DFT results

HSE06 gives Se on P's site in zinc-blende GaP in F-43m (in its lowest form at each charge) (remark: not checked against measurements) a triply degenerate eigenvalue of the elastic dipole tensor (q = +1, EF = Ev, > 0 for dilatation of the crystal) of 4.2 eV.

r2SCAN gives interstitial Na in zinc-blende GaSb in F-43m (in the lowest form on its migration path) (remark: not checked against measurements) a triply degenerate eigenvalue of the elastic dipole tensor (q = +1, EF = Ev, > 0 for dilatation of the crystal) of 6.1 eV.

PBEsol gives a substitutional W impurity at the Ta site in rock-salt TaC (remark: not checked against measurements) an isotropic elastic dipole (positive for lattice expansion) of -3.2 eV.